Relaxed structures from a DFT study of these cases:
- P on Si's site with added H near the interface of SiO2 on Si(001)
- P on Si's site near the interface of SiO2 on Si(001)

They can include metastable forms and reference structures, such as a clean host or a free molecule. Learned potentials proposed many of the starting structures, and made any amorphous part.

A periodic cell (H7O86PSi165), relaxed in r2SCAN:
259
Lattice="12.1738 0 0 0 12.1738 0 -0.3008 0.1299 29.8115" pbc="T T T"
O 0.983 8.331 0.009
O 5.987 6.076 0.103
Si 9.362 11.253 0.113
O 3.826 1.402 0.212
Si 2.479 8.954 0.41
Si 2.276 0.933 0.539
O 10.418 10.09 0.482
Si 4.499 5.558 0.641
Si 11.741 7.683 0.637
Si 7.116 10.575 0.635
Si 5.305 1.931 0.702
Si 11.921 3.916 0.733
Si 7.474 6.624 0.676
Si 9.573 3.29 0.892
O 9.882 0.309 1.012
Si 2.337 10.993 1.679
Si 3.538 7.343 1.833
Si 6.124 0.092 1.935
Si 7.212 8.596 1.936
Si 10.915 9.437 1.926
Si 1.128 2.441 1.95
Si 8.426 4.97 2.037
Si 12.114 5.873 1.987
Si 4.841 3.743 2.075
Si 9.671 1.4 2.218
Si 0.528 10.429 3.158
Si 4.179 11.571 3.153
Si 2.936 3.146 3.313
Si 1.779 6.645 3.262
Si 5.348 8.004 3.259
Si 9.046 9.099 3.335
Si 7.817 0.703 3.444
Si 11.59 1.789 3.448
Si 6.661 4.29 3.421
Si 10.258 5.56 3.39
Si 1.139 8.564 4.534
Si 3.548 1.232 4.575
Si 4.761 9.811 4.626
Si 10.877 3.679 4.696
Si 2.388 4.92 4.721
Si 6.033 6.178 4.674
Si 8.45 10.971 4.674
Si -0.042 12.117 4.723
Si 7.225 2.495 4.807
Si 9.649 7.346 4.762
Si 1.772 0.62 6.033
Si 5.342 1.843 6.025
Si 0.531 4.313 6.026
Si 4.221 5.536 6.045
Si 11.525 7.989 5.991
Si 2.941 9.164 5.97
Si 6.6 10.369 6.009
Si 9.072 3.112 6.112
Si 7.849 6.704 6.117
Si 10.272 11.563 6.053
Si -0.031 6.162 7.332
Si 9.654 1.239 7.396
Si 1.137 2.48 7.386
Si 4.796 3.685 7.389
Si 3.586 7.367 7.378
Si 7.211 8.56 7.403
Si 10.881 9.756 7.418
Si 2.36 10.969 7.383
Si 5.984 12.193 7.377
Si 8.567 4.925 7.537
Si 7.815 0.638 8.736
Si 2.971 3.077 8.741
Si 6.635 4.292 8.745
Si 1.762 6.736 8.722
Si 11.484 1.817 8.759
Si 5.399 7.945 8.766
Si 9.029 9.165 8.763
Si 0.534 10.386 8.756
Si 4.173 11.57 8.751
Si 10.542 5.595 8.965
H 11.807 5.885 9.954
Si 3.565 1.242 10.093
Si 7.223 2.464 10.096
P 10.87 3.573 10.142
Si 2.342 4.895 10.084
Si 5.962 6.085 10.126
Si 1.106 8.536 10.091
Si 4.778 9.761 10.121
Si 8.428 11.004 10.105
Si -0.069 12.204 10.14
Si 9.587 7.362 10.167
Si 0.519 4.278 11.436
Si 2.933 9.13 11.441
Si 1.753 0.655 11.491
Si 5.394 1.844 11.452
Si 9.05 3.056 11.477
Si 4.138 5.481 11.515
Si 7.776 6.687 11.51
Si 11.452 7.94 11.464
Si 6.603 10.392 11.467
Si 10.252 11.614 11.468
Si 9.686 1.273 12.845
Si 4.794 3.634 12.848
Si -0.072 6.099 12.794
Si 7.171 8.549 12.804
Si 10.831 9.769 12.791
Si 2.326 10.951 12.777
Si 5.99 12.218 12.834
Si 1.163 2.483 12.878
Si 8.453 4.871 12.901
Si 3.516 7.339 12.852
Si 8.98 9.195 14.13
Si 0.494 10.331 14.109
Si 4.133 11.546 14.138
Si 7.819 0.742 14.171
Si 11.495 1.899 14.228
Si 10.346 5.508 14.197
Si 1.716 6.676 14.239
Si 5.354 7.974 14.174
Si 3.033 3.006 14.28
Si 6.578 4.216 14.266
Si 9.71 7.399 15.445
Si 8.359 11.061 15.449
Si -0.106 12.155 15.443
Si 5.976 6.156 15.486
Si 3.576 1.096 15.631
Si 10.914 3.71 15.647
Si 2.497 4.883 15.6
Si 1.039 8.532 15.556
Si 4.762 9.777 15.562
Si 7.144 2.391 15.752
Si 7.935 6.587 16.661
Si 10.269 11.433 16.738
Si 1.769 0.096 16.827
Si 2.818 9.339 16.824
Si 6.429 10.926 16.789
Si 8.881 3.551 16.9
Si 0.68 4.317 16.933
Si 11.246 8.456 16.895
Si 5.527 1.051 17.002
Si 4.304 5.562 17.014
O 8.281 5.061 17.147
O 10.726 9.95 17.266
O 2.303 10.805 17.33
O 0.41 5.776 17.607
H 4.789 4.335 17.716
H 10.021 0.139 17.911
O 7.835 7.623 17.918
O 1.278 0.753 18.234
O 1.033 3.339 18.194
O 3.056 8.407 18.167
O 6.878 10.161 18.186
O 9.226 3.098 18.438
O 11.348 7.838 18.405
Si 4.138 7.29 18.658
Si 11.715 6.338 18.847
Si 7.019 8.676 18.825
O 10.375 5.46 18.983
O 5.526 8.075 18.97
Si 1.588 2.095 19.062
Si 4.608 1.357 19.208
O 3.199 2.206 19.25
Si 9.67 4.147 19.603
O 4.327 12.03 19.804
O 3.711 6.705 20.137
O 5.629 2.143 20.194
O 0.421 6.316 20.182
O 7.827 8.814 20.214
O 8.402 4.646 20.444
O 0.793 1.988 20.468
O 10.763 3.417 20.506
H 2.136 11.009 20.588
O 6.067 5.723 20.8
O 10.596 0.873 21.143
O 8.009 1.481 21.078
H 2.413 7.952 21.091
O 8.713 11.151 21.121
Si 3.465 11.397 21.052
Si 11.539 2.2 21.197
Si 4.701 6.356 21.396
Si 6.558 2.035 21.515
Si 7.269 4.931 21.533
Si 8.124 9.703 21.535
Si 9.112 0.444 21.649
Si 0.545 6.931 21.669
O 4.217 10.108 21.678
O 1.729 8.024 21.765
O 6.73 3.522 22.13
O 11.329 7.646 22.058
O 3.349 0.359 22.204
O 5.059 7.706 22.197
O 4.002 5.245 22.334
O 6.728 9.822 22.33
O 9.208 9.04 22.512
O 5.868 1.074 22.633
O 0.782 5.665 22.647
Si 5.237 9.264 22.591
O 11.775 2.653 22.731
O 7.775 5.85 22.769
Si 4.342 1.137 23.209
O 3.907 2.687 23.173
O 9.968 4.579 23.203
Si 10.4 8.24 23.224
O 9.026 0.53 23.266
Si 3.878 4.232 23.591
Si 10.995 3.515 23.859
Si 8.955 5.658 23.862
O 9.741 7.045 24.107
Si 1.076 5.301 24.186
O 11.295 9.153 24.224
O 4.98 9.432 24.19
O 2.455 4.492 24.3
O 11.3 0.244 24.46
Si 9.846 0.934 24.59
O 4.252 0.449 24.679
O -0.097 4.325 24.747
O 5.046 4.512 24.684
O 10.085 2.524 24.751
O 1.144 6.666 25.032
O 1.701 11.997 24.96
O 4.81 7.053 25.126
O 8.388 5.118 25.266
Si 5.437 8.508 25.447
O 7.064 8.495 25.597
Si 0.224 12.164 25.605
Si 11.183 9.383 25.834
Si 3.091 12.278 25.758
O 9.064 0.44 25.892
Si 4.949 5.624 25.86
O 9.589 9.432 26.091
O -0.242 10.757 26.299
Si 1.121 7.379 26.48
O 2.264 8.526 26.501
O 0.32 1.325 26.562
O 11.867 8.14 26.637
Si 8.073 9.266 26.615
O 2.917 1.4 26.724
Si 7.752 5.079 26.744
O 3.314 11.008 26.728
O 3.677 5.263 26.768
O 6.283 5.75 26.752
O 7.452 10.751 26.813
O 4.822 8.975 26.875
O 7.462 3.556 27.182
Si 8.277 12.094 27.181
Si 3.328 9.481 27.254
Si 1.565 1.934 27.453
O 1.757 3.555 27.613
O 1.386 6.213 27.595
O 7.272 1.038 27.753
Si 2.481 5.013 27.815
O 8.738 5.878 27.759
O 8.174 8.472 28.018
Si 7.292 2.518 28.401
O 9.322 11.727 28.359
Si 8.747 7.156 28.791
O 3.029 9.383 28.845
O 1.282 1.217 28.881
H -0.151 4.285 29.136
O 5.902 2.617 29.242
H 6.025 10.494 29.205
O 8.572 2.797 29.343
O 3.167 5.16 29.278
O 10.278 7.428 29.322

A periodic cell (H7O86PSi165), relaxed in r2SCAN:
259
Lattice="12.1738 0 0 0 12.1738 0 -0.3008 0.1299 29.8115" pbc="T T T"
O 5.982 6.041 0.088
Si 9.378 11.226 0.098
O 3.822 1.366 0.208
Si 2.478 8.928 0.399
Si 2.27 0.903 0.533
O 10.441 10.07 0.464
Si 4.494 5.53 0.632
Si 11.744 7.65 0.621
Si 7.136 10.537 0.612
Si 5.302 1.9 0.69
Si 11.919 3.887 0.724
Si 7.469 6.59 0.658
Si 9.571 3.262 0.885
O 9.889 0.283 1.002
Si 2.334 10.956 1.672
Si 3.534 7.318 1.824
Si 6.135 0.053 1.902
Si 1.128 2.414 1.942
Si 7.212 8.557 1.914
Si 10.922 9.403 1.908
Si 8.424 4.943 2.027
Si 12.114 5.845 1.978
Si 4.834 3.715 2.065
Si 9.672 1.371 2.208
Si 4.2 11.529 3.119
Si 5.344 7.983 3.241
Si 0.526 10.381 3.155
Si 2.932 3.118 3.309
Si 1.776 6.617 3.256
Si 9.048 9.051 3.306
Si 7.816 0.663 3.423
Si 11.593 1.757 3.438
Si 6.656 4.263 3.407
Si 10.258 5.53 3.38
Si 3.582 1.187 4.528
Si 1.128 8.517 4.551
Si 4.762 9.782 4.619
Si 8.442 10.915 4.634
Si 10.887 3.654 4.685
Si 2.375 4.895 4.72
Si 6.012 6.155 4.651
Si -0.035 12.078 4.701
Si 7.218 2.459 4.783
Si 9.66 7.315 4.756
Si 1.825 0.556 5.964
Si 5.343 1.816 6.014
Si 0.532 4.266 6.042
Si 4.211 5.51 6.038
Si 11.52 7.927 6.033
Si 2.942 9.13 5.966
Si 6.602 10.349 6.001
Si 10.263 11.492 5.995
Si 9.082 3.04 6.074
Si 7.822 6.714 6.076
Si 9.666 1.15 7.33
Si 1.202 2.389 7.295
Si 4.78 3.659 7.381
Si 8.442 4.863 7.429
Si -0.064 6.082 7.41
Si 3.575 7.334 7.378
Si 7.209 8.552 7.411
Si 10.879 9.73 7.415
Si 2.374 10.939 7.373
Si 5.998 12.182 7.375
Si 11.573 1.643 8.57
Si 7.835 0.653 8.724
Si 2.953 3.05 8.729
Si 1.76 6.707 8.749
Si 0.549 10.338 8.746
Si 4.181 11.565 8.745
Si 6.589 4.285 8.764
Si 10.237 5.597 8.776
Si 5.388 7.939 8.77
Si 9.022 9.197 8.775
H 11.187 2.824 9.39
Si 3.582 1.242 10.092
Si 7.259 2.483 10.101
Si 2.344 4.87 10.097
Si 5.966 6.103 10.147
Si 9.605 7.374 10.143
Si 1.128 8.52 10.102
Si 4.786 9.765 10.122
Si 8.426 11.035 10.108
Si -0.043 12.159 10.1
P 10.639 4.484 10.703
Si 5.412 1.868 11.449
Si 2.946 9.141 11.45
Si 10.268 11.641 11.446
Si 1.751 0.663 11.47
Si 9.017 3.168 11.542
Si 0.565 4.351 11.546
Si 4.135 5.497 11.528
Si 7.799 6.692 11.525
Si 11.471 7.936 11.469
Si 6.607 10.412 11.47
Si 5.995 0.069 12.833
Si 9.703 1.321 12.811
Si 7.181 8.566 12.803
Si 10.834 9.786 12.771
Si 2.332 10.972 12.773
Si 1.163 2.483 12.882
Si 4.8 3.656 12.859
Si -0.014 6.163 12.884
Si 3.522 7.361 12.875
Si 8.39 4.899 12.992
Si 8.992 9.217 14.127
Si 0.498 10.345 14.099
Si 4.135 11.576 14.14
Si 7.831 0.784 14.152
Si 11.492 1.922 14.232
Si 10.348 5.535 14.214
Si 5.365 8 14.183
Si 3.031 3.04 14.28
Si 6.528 4.263 14.337
Si 1.748 6.757 14.32
Si 8.369 11.097 15.431
Si -0.104 12.168 15.428
Si 5.946 6.2 15.539
Si 9.713 7.427 15.463
Si 3.58 1.133 15.629
Si 2.503 4.915 15.624
Si 1.049 8.601 15.61
Si 4.763 9.807 15.564
Si 10.922 3.734 15.659
Si 7.139 2.415 15.76
Si 7.933 6.61 16.677
Si 10.27 11.468 16.733
Si 1.768 0.145 16.817
Si 6.441 10.945 16.779
Si 8.885 3.571 16.902
Si 0.681 4.354 16.949
Si 11.236 8.498 16.921
Si 2.827 9.409 16.862
Si 5.532 1.063 17.002
O 8.287 5.081 17.147
Si 4.283 5.603 17.063
O 10.706 9.99 17.291
O 2.344 10.886 17.368
O 0.389 5.822 17.595
H 4.795 4.392 17.774
H 10.022 0.197 17.888
O 7.842 7.632 17.946
O 1.228 0.826 18.195
O 1.05 3.414 18.237
O 3.059 8.475 18.204
O 6.896 10.175 18.173
O 9.234 3.119 18.441
O 11.335 7.874 18.429
Si 4.125 7.339 18.687
Si 7.023 8.698 18.832
Si 11.709 6.369 18.853
O 10.374 5.485 18.998
O 5.526 8.107 18.983
Si 1.58 2.131 19.063
Si 4.608 1.356 19.207
O 3.194 2.196 19.247
Si 9.671 4.166 19.608
O 4.339 12.029 19.809
O 5.622 2.151 20.193
O 0.432 6.339 20.177
O 3.704 6.754 20.167
O 7.821 8.838 20.226
O 8.396 4.657 20.441
O 0.793 2.004 20.472
O 10.762 3.437 20.514
H 2.144 11.008 20.58
O 6.058 5.732 20.799
O 10.594 0.889 21.137
O 8.003 1.489 21.071
H 2.406 7.979 21.132
O 8.721 11.162 21.131
Si 3.47 11.396 21.051
Si 11.538 2.215 21.198
Si 4.702 6.374 21.409
Si 6.553 2.042 21.511
Si 7.261 4.939 21.529
Si 8.123 9.719 21.548
Si 9.112 0.46 21.647
Si 0.538 6.938 21.671
O 4.215 10.107 21.687
O 1.708 8.043 21.792
O 6.724 3.529 22.126
O 11.309 7.632 22.055
O 3.347 0.359 22.201
O 5.082 7.713 22.219
O 4 5.258 22.339
O 6.729 9.848 22.346
O 9.201 9.045 22.525
O 5.866 1.079 22.63
O 0.781 5.664 22.64
Si 5.243 9.275 22.604
O 11.772 2.655 22.737
O 7.769 5.854 22.766
Si 4.34 1.139 23.203
O 3.903 2.689 23.163
O 9.96 4.573 23.204
Si 10.391 8.233 23.226
O 9.025 0.556 23.262
Si 3.875 4.233 23.587
Si 10.992 3.517 23.864
Si 8.946 5.654 23.86
O 9.731 7.04 24.111
Si 1.075 5.302 24.179
O 11.299 9.139 24.222
O 4.981 9.435 24.203
O 2.451 4.488 24.295
O 11.295 0.237 24.456
Si 9.847 0.938 24.591
O 4.25 0.451 24.675
O -0.101 4.334 24.747
O 5.043 4.505 24.682
O 10.095 2.525 24.767
O 1.148 6.667 25.024
O 1.7 11.989 24.954
O 4.807 7.046 25.13
O 8.373 5.103 25.258
Si 5.439 8.499 25.45
O 7.066 8.478 25.595
Si 0.223 12.154 25.598
Si 11.186 9.372 25.831
Si 3.091 12.269 25.751
O 9.059 0.433 25.885
Si 4.945 5.614 25.86
O 9.592 9.419 26.088
O -0.241 10.748 26.294
Si 1.124 7.37 26.476
O 2.269 8.514 26.5
O 0.317 1.313 26.557
O 11.87 8.132 26.637
Si 8.078 9.248 26.61
O 2.914 1.386 26.724
Si 7.745 5.058 26.737
O 3.318 10.996 26.719
O 3.673 5.249 26.766
O 6.278 5.734 26.755
O 7.457 10.733 26.81
O 4.828 8.965 26.881
O 7.454 3.534 27.173
Si 8.28 12.077 27.174
Si 3.332 9.472 27.251
Si 1.561 1.918 27.45
O 1.75 3.539 27.609
O 1.381 6.199 27.587
O 8.738 5.851 27.748
O 7.27 1.014 27.753
Si 2.473 4.997 27.808
O 8.18 8.449 28.011
O 9.333 11.711 28.346
Si 7.286 2.497 28.393
Si 8.748 7.128 28.779
O 3.031 9.372 28.84
O 1.277 1.196 28.876
H -0.156 4.26 29.127
O 5.894 2.596 29.232
H 6.047 10.453 29.18
O 8.565 2.777 29.337
O 3.156 5.139 29.274
O 10.279 7.395 29.31
O 0.685 8.428 29.805

A periodic cell (H7O86PSi165), relaxed in r2SCAN:
259
Lattice="12.1738 0 0 0 12.1738 0 -0.3008 0.1299 29.8115" pbc="T T T"
O 0.973 8.327 0.002
O 5.979 6.072 0.103
Si 9.365 11.25 0.109
O 3.818 1.391 0.212
Si 2.469 8.951 0.404
Si 2.267 0.926 0.539
O 10.423 10.09 0.477
Si 4.49 5.554 0.638
Si 11.734 7.678 0.632
Si 7.121 10.566 0.626
Si 5.296 1.924 0.698
Si 11.914 3.91 0.732
Si 7.467 6.619 0.673
Si 9.566 3.286 0.893
O 9.882 0.306 1.011
Si 2.329 10.985 1.68
Si 3.525 7.342 1.825
Si 6.121 0.08 1.922
Si 1.121 2.435 1.95
Si 7.208 8.592 1.933
Si 10.912 9.433 1.923
Si 8.419 4.967 2.036
Si 12.108 5.87 1.984
Si 4.827 3.738 2.071
Si 9.666 1.395 2.218
Si 4.183 11.56 3.143
Si 5.331 8.011 3.245
Si 0.519 10.421 3.16
Si 2.925 3.142 3.315
Si 1.771 6.644 3.26
Si 9.044 9.097 3.332
Si 7.809 0.691 3.434
Si 11.586 1.783 3.449
Si 6.648 4.286 3.412
Si 10.252 5.558 3.387
Si 1.131 8.557 4.539
Si 3.555 1.219 4.556
Si 5.996 6.179 4.648
Si 4.757 9.807 4.632
Si 10.881 3.682 4.692
Si 2.369 4.919 4.723
Si 8.446 10.966 4.675
Si -0.044 12.111 4.723
Si 7.206 2.482 4.79
Si 9.656 7.347 4.761
Si 1.792 0.604 6.008
Si 5.333 1.835 6.024
Si 0.522 4.309 6.046
Si 4.204 5.529 6.046
Si 11.528 7.985 6.013
Si 2.933 9.159 5.975
Si 6.599 10.372 6.017
Si 9.067 3.076 6.078
Si 7.807 6.739 6.065
Si 10.266 11.564 6.055
Si 9.643 1.232 7.409
Si 1.158 2.45 7.355
Si 4.776 3.674 7.389
Si 8.407 4.892 7.421
Si -0.064 6.15 7.381
Si 3.57 7.358 7.382
Si 7.206 8.561 7.415
Si 10.879 9.76 7.423
Si 2.36 10.968 7.383
Si 5.984 12.197 7.386
Si 11.511 1.811 8.711
Si 2.956 3.075 8.746
Si 10.249 5.571 8.717
Si 7.808 0.643 8.754
Si 6.592 4.26 8.776
Si 1.754 6.736 8.753
Si 5.39 7.939 8.774
Si 9.044 9.14 8.777
Si 0.528 10.405 8.76
Si 4.17 11.574 8.754
H 0.244 4.197 8.98
P 11.226 3.806 9.864
Si -0.084 0.051 10.146
Si 3.572 1.25 10.1
Si 7.272 2.473 10.144
Si 2.391 4.909 10.114
Si 5.995 6.095 10.139
Si 1.126 8.559 10.098
Si 4.786 9.767 10.123
Si 8.435 10.995 10.108
Si 9.626 7.305 10.165
Si 5.408 1.851 11.449
Si 9.18 3.155 11.379
Si 1.752 0.664 11.489
Si 0.62 4.296 11.519
Si 4.183 5.498 11.53
Si 7.809 6.67 11.532
Si 11.481 7.934 11.464
Si 2.95 9.14 11.451
Si 6.61 10.396 11.472
Si 10.245 11.634 11.477
Si 5.998 0.055 12.835
Si 9.671 1.342 12.795
Si -0.057 6.109 12.83
Si 7.183 8.548 12.801
Si 10.825 9.77 12.78
Si 2.332 10.962 12.779
Si 1.175 2.469 12.916
Si 4.814 3.637 12.857
Si 8.457 4.83 12.898
Si 3.533 7.348 12.862
Si 8.985 9.197 14.133
Si 0.497 10.325 14.098
Si 4.143 11.554 14.14
Si 7.838 0.76 14.156
Si 11.476 1.897 14.22
Si 10.334 5.506 14.198
Si 5.37 7.979 14.182
Si 3.054 3.014 14.292
Si 6.588 4.225 14.283
Si 1.736 6.692 14.256
Si 9.715 7.4 15.45
Si 8.369 11.076 15.438
Si -0.106 12.154 15.428
Si 5.978 6.16 15.499
Si 3.59 1.102 15.638
Si 10.922 3.712 15.647
Si 2.505 4.89 15.611
Si 1.048 8.544 15.566
Si 4.774 9.786 15.564
Si 7.153 2.393 15.754
Si 7.941 6.588 16.668
Si 10.276 11.438 16.732
Si 1.77 0.106 16.816
Si 2.828 9.355 16.83
Si 6.444 10.931 16.786
Si 8.889 3.552 16.901
Si 0.683 4.323 16.936
Si 11.248 8.461 16.899
Si 5.541 1.052 17.007
Si 4.306 5.574 17.028
O 8.291 5.062 17.151
O 10.728 9.956 17.267
O 2.314 10.822 17.332
O 0.406 5.785 17.603
H 4.793 4.35 17.733
H 10.032 0.15 17.901
O 7.843 7.62 17.93
O 1.26 0.769 18.214
O 1.041 3.357 18.206
O 3.062 8.425 18.175
O 6.895 10.162 18.181
O 9.239 3.1 18.439
O 11.351 7.846 18.41
Si 4.141 7.304 18.665
Si 11.718 6.345 18.849
Si 7.027 8.68 18.827
O 10.378 5.468 18.992
O 5.531 8.086 18.974
Si 1.586 2.098 19.058
Si 4.611 1.351 19.208
O 3.198 2.192 19.246
Si 9.676 4.151 19.605
O 4.335 12.023 19.807
O 3.714 6.72 20.145
O 5.623 2.143 20.199
O 0.429 6.323 20.18
O 7.829 8.817 20.22
O 8.404 4.643 20.443
O 0.794 1.984 20.466
O 10.768 3.423 20.511
H 2.139 11.007 20.584
O 6.069 5.723 20.799
O 10.594 0.876 21.141
O 8.005 1.479 21.074
H 2.416 7.955 21.106
O 8.717 11.151 21.126
Si 3.468 11.392 21.051
Si 11.541 2.201 21.197
Si 4.706 6.36 21.399
Si 6.556 2.035 21.515
Si 7.27 4.93 21.532
Si 8.125 9.705 21.54
Si 9.112 0.447 21.648
Si 0.546 6.932 21.669
O 4.215 10.102 21.68
O 1.728 8.025 21.776
O 6.731 3.522 22.13
O 11.327 7.643 22.058
O 3.35 0.354 22.203
O 5.07 7.704 22.206
O 4.004 5.246 22.332
O 6.729 9.829 22.334
O 9.206 9.039 22.519
O 5.868 1.074 22.636
O 0.78 5.662 22.644
Si 5.24 9.264 22.595
O 11.778 2.648 22.733
O 7.777 5.847 22.768
Si 4.342 1.135 23.207
O 3.905 2.685 23.169
O 9.968 4.573 23.205
Si 10.399 8.236 23.224
O 9.024 0.538 23.264
Si 3.878 4.23 23.587
Si 10.997 3.511 23.86
Si 8.955 5.654 23.862
O 9.742 7.04 24.108
Si 1.076 5.299 24.182
O 11.295 9.148 24.226
O 4.979 9.432 24.194
O 2.456 4.492 24.297
O 11.293 0.236 24.461
Si 9.843 0.934 24.59
O 4.249 0.45 24.68
O -0.095 4.323 24.747
O 5.045 4.508 24.683
O 10.091 2.522 24.757
O 1.143 6.664 25.029
O 1.697 11.994 24.959
O 4.805 7.05 25.129
O 8.386 5.113 25.266
Si 5.434 8.505 25.449
O 7.061 8.49 25.598
Si 0.22 12.159 25.604
Si 11.181 9.378 25.835
Si 3.088 12.276 25.756
O 9.056 0.441 25.89
Si 4.945 5.619 25.859
O 9.587 9.427 26.093
O -0.243 10.752 26.301
Si 1.119 7.375 26.478
O 2.261 8.522 26.501
O 0.314 1.32 26.562
O 11.864 8.135 26.638
Si 8.072 9.262 26.614
O 2.912 1.395 26.727
Si 7.748 5.073 26.742
O 3.312 11.005 26.725
O 3.674 5.255 26.767
O 6.279 5.744 26.752
O 7.451 10.747 26.814
O 4.82 8.971 26.878
O 7.458 3.55 27.181
Si 8.273 12.091 27.18
Si 3.325 9.479 27.252
Si 1.559 1.928 27.453
O 1.75 3.549 27.613
O 1.382 6.208 27.592
O 7.266 1.032 27.757
Si 2.475 5.007 27.811
O 8.732 5.871 27.759
O 8.17 8.467 28.017
Si 7.284 2.513 28.4
O 9.323 11.727 28.355
Si 8.74 7.15 28.788
O 3.022 9.384 28.843
O 1.274 1.211 28.881
H -0.158 4.279 29.135
O 5.893 2.613 29.24
H 6.032 10.48 29.195
O 8.562 2.794 29.346
O 3.16 5.155 29.276
O 10.27 7.422 29.32
